First-principles data

1. Mg4AsPN6 (#8): GGA-PBEsol total (electronic + ionic) dielectric constant 9.4
2. BaIr2Sb2 (#139): r²SCAN electrical resistivity at 300 K 54.1 micro-ohm cm
3. BSe (#166), ε_biax = -2% in the (0001) plane: LDA calculated energy gap 1.88 eV
4. CuAgCdSnS2Te2 (#5): GGA-PBEsol lowest optical phonon frequency at Γ (imaginary shown as negative) 31.05 cm⁻¹